First-principles data

formula & symmetry & system & method & volume per atom [Å3/atom] \\
\hline
Ge1 Ru2 Si1 & P2$_{1}$, no. 4 & -1.2% (010) biaxial strain & GGA-PBEsol & 13.4 \\
Cu4 Ge1 Si1 Ti3 & P$\bar{6}$, no. 174 & - & PET-OMAD-S (machine-learned potential) & 13.5 \\
O6 Ru2 Sr1 & P$\bar{3}$1m, no. 162 & - & GGA-PBEsol & 13.5 \\
Au1 H6 Ta1 & R$\bar{3}$m, no. 166 & - & GGA-PBEsol & 6.8 \\
Mn4 Nb5 Ru1 & P4/mmm, no. 123 & +2% (001) biaxial strain & r²SCAN & 14.9 \\
C$_{8}$H$_{6}$N$_{2}$O$_{2}$Te$_{4}$ & P$\bar{1}$, no. 2 & +2% (010) biaxial strain & rVV10 & 15.0 \\
As2 Ge1 Ti4 Zr2 & Amm2, no. 38 & pressurized to 1.5 GPa & r²SCAN & 17.5 \\
Al4 As4 Ga1 N1 & Imm2, no. 44 & - & GFN1-xTB (tight binding) & 19.7 \\
As3 Ga1 In4 Sb2 & Imm2, no. 44 & - & GGA-PBEsol & 23.8 \\
Bi2 Hf6 Zn1 & P$\bar{6}$2m, no. 189 & - & GGA-PBEsol & 21.3 \\
Fe1 P1 Te1 & P2$_{1}$/c, no. 14 & - & r²SCAN & 16.5 \\
InGaB5Sb7 & R3m & - & GGA-PBEsol & 21.4 \\